## YBiTe3 (R3m, #160)
r²SCAN+rVV10 results
bulk-to-shear modulus ratio: 1.54
longitudinal wave speed c_L: 2.93 km s⁻¹
v_t: 1.73 km s⁻¹
average sound velocity: 1.91 km s⁻¹
θ_D: 175 K
amorphous limit of the lattice thermal conductivity: 0.33 W m⁻¹ K⁻¹

## RbSiAsS4 (P2_1/m, #11)
r²SCAN+rVV10 results
electric field gradient (EFG) V_zz at arsenic nuclei: -13.8 ×10²¹ V/m²
asymmetry parameter η of the As EFG tensor: 0.16
unsigned quadrupole coupling constant (QCC) of As: 104 MHz
highest As NQR frequency: 52.1 MHz

## Na2Mn2Si2O7 (P2_1/c, #14)
r²SCAN+U results
critical temperature for antiferromagnetic order: 19 K
magnetic transition temperature (MFA): 71 K
asymptotic Curie temperature: -69 K
magnon bandwidth: 8.0 meV
highest magnon speed: 2.9 km s⁻¹
expt.: Na2Mn2Si2O7 (phase not stated): Néel temperature 26 K

## ScZrCo2Al (Imm2, #44)
DFT-r2SCAN results
largest sphere-integrated spin magnetic moment: 0.83 μB

## LaIn3 (P63/mmc)
DFT-r2SCAN results
unscreened Drude ħω_p: 4.00 eV
minimum unscreened plasma energy over polarizations: 3.72 eV
lowest-energy plasmon: 11.71 eV
plasmonic quality factor −ε_1/ε_2 at 633 nm: 0.79
solar absorptance at zero transmittance: 29 %
fraction of daylight transmitted by a 10-nm-thick film: 21 %

## Ba5AgIn4 (P4/mmm, #123)
DFT-r2SCAN results
shear modulus μ: 14.1 GPa
Young's modulus of elasticity: 35.6 GPa
Poisson coefficient: 0.26
calculated density: 5.50 g/cc
incompressibility K: 24.9 GPa
Ranganathan–Ostoja-Starzewski anisotropy index: 0.95

## Zn3Al4Cr2O12 (C2/m, #12)
r²SCAN+U results
occupation n_2p per O atom: 5.2
mean energy of the filled oxygen 2p states measured from the valence band edge: -3.58 eV

## KMgFe2Cl8 (C2/m, #12)
r²SCAN+U+rVV10 results
average Bader volume per K atom: 22.3 Å³
average Bader volume per Mg atom: 5.5 Å³
average Bader volume per Fe atom: 12.2 Å³
average Bader volume per Cl atom: 31.6 Å³